{"formula": "OH-covered a-SiO2 with 4.1 OH nm⁻²", "case": "reaction O-H* + O-Zr(NEtMe)3* → (O)2Zr(NEtMe)2* + HNEtMe (later ligand exchange; following O-H* + Zr(NEtMe)4 → O-Zr(NEtMe)3* + HNEtMe; the grafted Zr is bonded to one O of the surface), periodic surface cell, 1.45 nm²", "xc": "transition-state theory on r²SCAN+rVV10", "remark": "this method missed its lab check on barriers; may be largely strain; one patch of a glass that a learned potential made", "common logarithm of the reaction rate constant over the barrier (s⁻¹) at T = 100 °C": 11.5, "common logarithm of the reaction rate constant over the barrier (s⁻¹) at T = 200 °C": 11.9, "common logarithm of the reaction rate constant over the barrier (s⁻¹) at T = 300 °C": 12.1, "common logarithm of the reaction rate constant over the barrier (s⁻¹) at T = 400 °C": 12.2}
{"formula": "Ge(100)-(2×1), with one OH and one H on each dimer, and every OH on the same side of the row", "case": "reaction O-H* + GaMe3 → O-GaMe2* + CH4 (first ligand exchange), 1.28 nm² cell", "xc": "transition-state theory on ωB97M-V//r²SCAN+rVV10 with a CCSD(T) cluster correction", "remark": "r2SCAN+rVV10 missed its lab check on barriers", "log10[k(400 °C)/s⁻¹], starting from the adsorbed state": 4.4}
{"formula": "bare Si(001)-2×1 surface", "case": "reaction GeH4(g) → GeH3* + H* (dissociative adsorption; GeH3 goes to the Ge atom and H to the Si atom) at neighbouring atoms of two dimers in one row (bare Si and bare Ge), periodic surface cell, 2.36 nm²", "xc": "transition-state theory on r²SCAN+rVV10", "remark": "this method missed its lab check on barriers; a state with two lone dangling bonds may have a lower, spin-polarized form", "log10[k(800 °C)/s⁻¹], starting from the adsorbed state": 10.1, "log10[k(1000 °C)/s⁻¹], starting from the adsorbed state": 10.5}
{"formula": "adsorbate-free InAs(110)", "case": "reaction Zn (adatom) + In (top layer) → Zn (top layer) + In (adatom) (an adatom's exchange into the top layer), periodic surface cell, 1.57 nm²", "xc": "transition-state theory on rev-vdW-DF2//r²SCAN+rVV10", "remark": "not checked against measurements", "common logarithm of the reaction rate constant over the barrier (s⁻¹) at T = 400 °C": 6.0, "common logarithm of the reaction rate constant over the barrier (s⁻¹) at T = 550 °C": 7.2, "common logarithm of the reaction rate constant over the barrier (s⁻¹) at T = 700 °C": 8.0}
{"formula": "β-Si3N4(0001), surface coverage 6.0 NH2 nm⁻² and 6.0 NH nm⁻²", "case": "reaction N-H* + Mo(NtBu)2(NMe2)2 → N-Mo(NtBu)2(NMe2)* + HNMe2 (first ligand exchange), periodic surface cell, 1.50 nm²", "xc": "transition-state theory on HSE06-D3(BJ)//r²SCAN+rVV10", "remark": "r2SCAN+rVV10 missed its lab check on barriers", "log10[k(100 °C)/s⁻¹], starting from the adsorbed state": 1.5, "log10[k(200 °C)/s⁻¹], starting from the adsorbed state": 3.7, "log10[k(300 °C)/s⁻¹], starting from the adsorbed state": 5.2, "log10[k(400 °C)/s⁻¹], starting from the adsorbed state": 6.2}
{"formula": "clean Si(111)-2×2 with adatoms", "case": "reaction BCl3(g) → BCl2* + Cl* (dissociative adsorption; BCl2 goes to the Si rest atom and Cl to the Si adatom) at an adatom and the nearest rest atom (bare Si and bare Si), slab area 1.54 nm² per cell", "xc": "transition-state theory on r²SCAN+rVV10", "remark": "this method missed its lab check on barriers", "base-10 log of the elementary-step rate constant, in s⁻¹, from the adsorbed initial state at 400 °C": 11.0, "base-10 log of the elementary-step rate constant, in s⁻¹, from the adsorbed initial state at 600 °C": 11.3, "base-10 log of the elementary-step rate constant, in s⁻¹, from the adsorbed initial state at 800 °C": 11.6, "base-10 log of the elementary-step rate constant, in s⁻¹, from the adsorbed initial state at 1000 °C": 11.7}
{"formula": "otherwise adsorbate-free GaN(10-10) surface", "case": "reaction CH3* + H* → CH4(g) (recombinative desorption) at two bonded surface atoms (Al-CH3 and N-H), periodic surface cell, 1.32 nm²", "xc": "transition-state theory on RPBE//r²SCAN+rVV10", "remark": "r2SCAN+rVV10 missed its lab check on barriers", "common logarithm of the reaction rate constant over the barrier (s⁻¹) at T = 700 °C": 3.7, "common logarithm of the reaction rate constant over the barrier (s⁻¹) at T = 900 °C": 5.3, "common logarithm of the reaction rate constant over the barrier (s⁻¹) at T = 1100 °C": 6.4}
{"formula": "GaAs(110), with one OH on each top Ga and one H on each top As", "case": "etch step *Ga + *OH + HF(g) + HF(g) → *Ga-F + HF(g) + H2O(g) (HF turning OH into H2O, with a second HF as the proton's relay), 1.35 nm^2 surface supercell", "xc": "transition-state theory on rev-vdW-DF2//r²SCAN+rVV10", "remark": "not checked against measurements; the products lie above the transition state; the surface is metastable, as it has a lower form", "log10 of the kinetic constant in s⁻¹ for the adsorbed molecule passing over the barrier at 25 °C": 9.5, "log10 of the kinetic constant in s⁻¹ for the adsorbed molecule passing over the barrier at 250 °C": 10.4, "log10 of the kinetic constant in s⁻¹ for the adsorbed molecule passing over the barrier at 600 °C": 10.9}
{"formula": "Mo(110) with 3.6×10¹⁴ cm⁻² Cl adsorbed on the terrace", "case": "etch step *MoCl + *Cl → MoCl2(g) (the Mo is an adatom, and takes Cl from the terrace), 1.12 nm^2 surface supercell", "xc": "transition-state theory on RPBE//r²SCAN+rVV10", "remark": "not checked against measurements; a lower path may exist; the products lie above the transition state", "log10(k [s⁻¹]) of the activated step at 25 °C": -2.1, "log10(k [s⁻¹]) of the activated step at 250 °C": 4.3, "log10(k [s⁻¹]) of the activated step at 600 °C": 7.8}
{"formula": "bare InP(110) facet", "case": "reaction HfCl4 → HfCl3* + Cl* (dissociative adsorption), periodic surface cell, 1.47 nm²", "xc": "transition-state theory on ωB97M-V//r²SCAN+rVV10", "remark": "r2SCAN+rVV10 missed its lab check on barriers", "log10[k(100 °C)/s⁻¹], starting from the adsorbed state": 5.9, "log10[k(200 °C)/s⁻¹], starting from the adsorbed state": 7.4, "log10[k(300 °C)/s⁻¹], starting from the adsorbed state": 8.3, "log10[k(400 °C)/s⁻¹], starting from the adsorbed state": 9.0}
{"formula": "vicinal 4H-SiC(000-1) surface with bilayer steps and H termination", "case": "reaction H* + H* → H2(g) (recombinative desorption) at two neighbouring atoms of a step's edge (Si-H and Si-H), periodic surface cell, 2.62 nm²", "xc": "transition-state theory on ωB97M-V//r²SCAN+rVV10", "remark": "r2SCAN+rVV10 missed its lab check on barriers; a spin crossing wasn't calculated", "common logarithm of the reaction rate constant over the barrier (s⁻¹) at T = 1100 °C": 1.3, "common logarithm of the reaction rate constant over the barrier (s⁻¹) at T = 1350 °C": 3.4, "common logarithm of the reaction rate constant over the barrier (s⁻¹) at T = 1600 °C": 4.9}
{"formula": "adsorbate-free InN(11-20)", "case": "reaction Sc (adatom) + In (top layer) → Sc (top layer) + In (adatom) (an adatom's exchange into the top layer), periodic surface cell, 1.40 nm²", "xc": "transition-state theory on HSE06-D3(BJ)//r²SCAN+rVV10", "remark": "not checked against measurements; its electronic state is in doubt", "log₁₀ of the first-order rate constant for crossing the barrier from an intermediate, in s⁻¹, at 400 °C": 12.0, "log₁₀ of the first-order rate constant for crossing the barrier from an intermediate, in s⁻¹, at 550 °C": 12.1, "log₁₀ of the first-order rate constant for crossing the barrier from an intermediate, in s⁻¹, at 700 °C": 12.2}
{"formula": "OH-covered a-InGaZnO4 with 6.9 OH nm⁻²", "case": "reaction O-AlMe(OiPr)* + H2O → O-Al(OH)(OiPr)* + CH4 (co-reactant's ligand exchange; following O-H* + AlMe2(OiPr) → O-AlMe(OiPr)* + CH4; the grafted Al is bonded to two O of the surface), periodic surface cell, 1.16 nm²", "xc": "transition-state theory on ωB97M-V//r²SCAN+rVV10", "remark": "r2SCAN+rVV10 missed its lab check on barriers; one patch of a glass that a learned potential made", "log10[k(400 °C)/s⁻¹], starting from the adsorbed state": 2.5}
{"formula": "adsorbate-free Si(001)-2×1 with one As atom on the nearest crystallographically similar top site not bonded to the site", "case": "reaction SiH3CH3(g) → SiH2CH3* + H* (dissociative adsorption) at the two atoms of one dimer (bare Si and bare Si), periodic surface cell, 2.36 nm²", "xc": "transition-state theory on rev-vdW-DF2//r²SCAN+rVV10", "remark": "r2SCAN+rVV10 missed its lab check on barriers", "log10[k(800 °C)/s⁻¹], starting from the adsorbed state": 10.6, "log10[k(1000 °C)/s⁻¹], starting from the adsorbed state": 10.9}
{"formula": "hydroxylated rutile SnO2(110) with terminal OH at 4.7 nm⁻² and bridging OH at 4.7 nm⁻²", "case": "reaction O-H* + InEt3 → O-InEt2* + C2H6 (first ligand exchange), periodic surface cell, 1.29 nm²", "xc": "transition-state theory on r²SCAN+rVV10", "remark": "this method missed its lab check on barriers; a lower path may exist; other bonds change too; sensitive to the slab's thickness", "log10[k(100 °C)/s⁻¹], starting from the adsorbed state": 11.8, "log10[k(200 °C)/s⁻¹], starting from the adsorbed state": 12.0, "log10[k(300 °C)/s⁻¹], starting from the adsorbed state": 12.2}
{"formula": "fluorinated monoclinic ZrO2(-111), with 18.0 F per nm²", "case": "etch step *ZrF4 + *O + HF(g) + HF(g) → *ZrF4-F + *O-H + HF(g) (HF splitting its H-F bond over ZrF4 and O, with a second HF as the proton's relay), at a site with one Zr that starts bonded to O at 1.97, O at 1.99, O at 2.24, F at 2.02, F at 2.07, F at 2.16 and F at 2.36 Å, 1.33 nm² cell", "xc": "transition-state theory on rev-vdW-DF2//r²SCAN+rVV10", "remark": "not checked against measurements; the products lie above the transition state; the surface is metastable, as it has a lower form", "log base 10 of the per-second reaction rate constant of the adsorbed species at 25 °C": -7.0, "log base 10 of the per-second reaction rate constant of the adsorbed species at 250 °C": 1.2, "log base 10 of the per-second reaction rate constant of the adsorbed species at 600 °C": 5.5}
{"formula": "otherwise hydrogen-passivated GaN(0001) with an in-plane strain of +3.0%", "case": "reaction NH2* + H* → NH3(g) (recombinative desorption) at two neighbouring top atoms (Ga-NH2 and Ga-H), 0.75 ML H coverage, 1.11 nm² surface cell", "xc": "transition-state theory on rev-vdW-DF2//r²SCAN+rVV10", "remark": "r2SCAN+rVV10 missed its lab check on barriers; the products lie above the transition state", "common logarithm of the reaction rate constant over the barrier (s⁻¹) at T = 700 °C": 7.1, "common logarithm of the reaction rate constant over the barrier (s⁻¹) at T = 900 °C": 8.1, "common logarithm of the reaction rate constant over the barrier (s⁻¹) at T = 1100 °C": 8.7}
{"formula": "adsorbate-free AlN(11-20)", "case": "reaction In (adatom) + Al (top layer) → In (top layer) + Al (adatom) (an adatom's exchange into the top layer), periodic surface cell, 1.07 nm²", "xc": "transition-state theory on rev-vdW-DF2//r²SCAN+rVV10", "remark": "not checked against measurements", "log₁₀ of the first-order rate constant for crossing the barrier from an intermediate, in s⁻¹, at 1100 °C": 1.4, "log₁₀ of the first-order rate constant for crossing the barrier from an intermediate, in s⁻¹, at 1350 °C": 3.2, "log₁₀ of the first-order rate constant for crossing the barrier from an intermediate, in s⁻¹, at 1600 °C": 4.5}
{"formula": "hydroxylated monoclinic HfO2(001), with 7.6 bridging OH per nm²", "case": "reaction O-H* + MoO2Cl2 → O-MoO2Cl* + HCl (first ligand exchange), 1.06 nm² cell", "xc": "transition-state theory on r²SCAN+rVV10", "remark": "this method missed its lab check on barriers; a lower path may exist", "log10[k(100 °C)/s⁻¹], starting from the adsorbed state": -9.6, "log10[k(200 °C)/s⁻¹], starting from the adsorbed state": -4.6, "log10[k(300 °C)/s⁻¹], starting from the adsorbed state": -1.3, "log10[k(400 °C)/s⁻¹], starting from the adsorbed state": 1.0}